DFT results

Task: estimate the DFT-PBEsol result for ReNaS4 [No. 141] (remark: doubtful: it includes the strain energy of another functional's geometry).
Answer: ΔH_f -0.41 eV per atom

Task: estimate the PET-OMat-S (machine-learned potential) result for Cu11Ag3Ir2 [No. 156].
Answer: ΔH_f 0.12 eV per atom

Task: estimate the SevenNet-l3i5 (machine-learned potential) result for copper gallium oxide [No. 65].
Answer: ΔH_f -1.13 eV per atom

Q: What does PET-OMat-S (machine-learned potential) give for Ni2Co2SiGe [No. 156]?
A: The ΔH_f is -0.30 eV per atom.

Task: estimate the LAK result for TiZrCa2O6 [No. 123] (remark: doubtful: it includes the strain energy of another functional's geometry).
Answer: ΔH_f -3.43 eV per atom

Task: estimate the DFT-PBE result for Y3AgS3TeSe [No. 174] (remark: doubtful: it includes the strain energy of another functional's geometry).
Answer: ΔH_f -1.23 eV per atom

Task: estimate the DFT-PBEsol result for Sn5Ge3 [No. 8] (ordered Cm structure with 75% unlike-atom pairs).
Answer: ΔH_f 0.05 eV per atom

Task: estimate the AM05 result for NiRb2Te2 [No. 71].
Answer: ΔH_f -0.61 eV per atom